Calculated properties

zinc oxide, Re substituting for Zn, charge +3, spin 1, about C3v symmetry, nucleus: Zn with 4 O at 1.95 to 2.09 Å, 3.46 Å from the atom with the most spin, mean of 3 alike / PBEsol on HSE06 geometries / ⁶⁷Zn electric quadrupole coupling e²qQ/h: 16.6 MHz / Voronoi atomic spin population ρ: 0.011 electrons